Computed values

* B-divanadium pentoxide, temperature: 300: r2SCAN+U lattice thermal conductivity along the most conductive direction at 300 K (BTE, r2SCAN+U) 9.12 W/m-K, orientation-averaged κ$_{ph}$ at 300 K with all elements monoisotopic (Boltzmann transport, r2SCAN with a Hubbard U correction) 6.91 W/m-K, four-phonon contribution to the total scattering rate of heat-carrying phonons at 300 K (BTE, r2SCAN+U) 5.2 %, Λ$_{50}$ (r2SCAN+U phonon BTE, 300 K) 15.5 nm, κ$_{L}$ along a at 300 K (BTE, r2SCAN+U) 8.88 W/m-K, lattice contribution to the thermal conductivity along b at 300 K (Peierls–Boltzmann equation, r2SCAN with a Hubbard U correction) 6.47 W/m-K; vs experiment: V2O5 (Pmmn): thermal conductivity = 4.4 W/(m K) (298 K)
* ReB (space group P-6m2): PBEsol ΔH$_{f}$ -0.32 eV per atom
* ScHf$_{5}$C$_{6}$ (space group P4/mmm): isotropic Eliashberg theory in r2SCAN T$_{c}$ (iso. Eliashberg, r2SCAN) 0.0 K
* LiAlF4 (space group P21/c): r2SCAN+rVV10 magnetic moment 0.00 Bohr magnetons per atom
* Ca$_{6}$CBi$_{2}$(201) slab (space group P4/mmm): r2SCAN (remark: perhaps lowered by a distortion) surface energy per unit area 0.75 J/m^2
* Rb2Li2Mg3H3F7 (space group Immm): the Bethe-Salpeter equation (on r2SCAN's bands) BSE binding energy of the lowest singlet exciton 1.601 eV, E(S$_{1}$) − E(T$_{1}$) 1161.6 meV, oscillator strength of the first bright exciton along its strongest polarization direction 16.7 per nm³, total oscillator strength of the lowest bright exciton 5.55 per nm³, energy spacing from the lowest singlet exciton (S$_{1}$) to the first nondark one 0.000 meV, energy separation from S$_{1}$ to the first bright excitonic state 0.000 meV
* ordered WSe$_{1.5}$S$_{0.5}$ (space group P3m1), temperature: 300: r2SCAN+rVV10 highest principal lattice thermal conductivity (LTC) at 300 K from an r2SCAN phonon BTE calculation 69.68 W/m-K, lattice contribution to the thermal conductivity at 300 K (directional average, single isotope per element, r2SCAN + BTE) 50.77 W/m-K, Γ$_{4ph}$/Γ$_{total}$ of heat-carrying phonons at 300 K (r2SCAN, BTE) 2.4 %, r2SCAN BTE mean free path Λ$_{50}$ at 50% thermal conductivity accumulation at 300 K 178.4 nm, aa component of the lattice thermal conductivity tensor at 300 K (BTE with r2SCAN force constants) 69.68 W/m-K, b-axis lattice thermal conductivity at 300 K from the Boltzmann transport equation with r2SCAN 69.68 W/m-K
* lambda-ditantalum pentoxide: r2SCANh (remark: without LO-TO splitting) highest-frequency Γ mode without LO–TO splitting 889 cm⁻¹